First-principles data

DFT-PBEsol run on InAl3N4 (space group Pm), neutral N vacancy (site 3 of 8), 32-atom cell (remark: doubtful: the moment doesn't fit the electron count, so bands are partly filled on this k-mesh) finished: total spin moment per cell = 0.710 μB, max. atomic spin moment m_s = 0.051 μB
MS1 run on trigonal ordered W0.5Mo0.5S1.25Te0.75 (space group No. 156), neutral tellurium monovacancy (site 1 of 3), 48-atom cell finished: total spin moment per cell = 0.064 μB, max. atomic spin moment m_s = 0.018 μB
TASK run on ordered Hf0.6Zr0.4S0.8Se1.2, bismuth incorporated on the hafnium sublattice (next to 6 Se) in a sheet, 1 in 6 (remark: doubtful: the moment doesn't fit the electron count, so bands are partly filled on this k-mesh) finished: total spin moment per cell = 0.667 μB, max. atomic spin moment m_s = 0.095 μB
PBEsol+D3 run on BaAlBO3F2 (space group P-62c), As substituting for O, 1 in 18 finished: total spin moment per cell = 1 μB, max. atomic spin moment m_s = 0.619 μB